Computed values

Calculations on an In atom (bonded to 6 O; 2.63 Å from the defect) at interstitial H (charge -1; as a hydroxyl; nearest metals Zn at 2.4 Å, Zn at 2.5 Å, Zn at 2.6 Å, In at 2.6 Å and Ga at 2.8 Å) in InGaZnO4 (amorphous) with r²SCAN (remark: such values missed their lab check, which had only other elements; a learned potential made the glass; it may ionize in a larger cell; metals trap two of the electrons, and in HSE06 such forms are almost never as stable as charge +1) yield a ¹¹⁵In C_Q of 187 MHz and a quadrupolar asymmetry parameter ηQ of 0.47.

Calculations on an In atom (bonded to 5 O; 3.39 Å from the defect) at interstitial H (charge +1; as a hydroxyl; nearest metals Ga at 2.4 Å, Zn at 2.5 Å, In at 2.5 Å, Zn at 2.7 Å and In at 2.7 Å) in amorphous phase of In-Ga-Zn-O with 4:2:3 cation stoichiometry with r²SCAN (remark: such values missed their lab check, which had only other elements; a learned potential made the glass) yield a ¹¹⁵In C_Q of 205 MHz and a quadrupolar asymmetry parameter ηQ of 0.75.

With LAK on r²SCAN geometries, we obtain for an In atom (bonded to 5 O and 1 H; to 5 O without the defect; 2.14 Å from the defect) at interstitial H (charge -1; as H on metal; nearest metals Ga at 1.6 Å, In at 2.1 Å, Ga at 2.9 Å, Ga at 3.3 Å and Ga at 3.7 Å) in amorphous phase of In-Ga-Zn-O with 2:1:1 cation stoichiometry (remark: such values missed their lab check, which had only other elements; a learned potential made the glass; usually not the lowest form at this charge; includes a lasting rearrangement of the glass) a ¹¹⁵In C_Q of -185 MHz.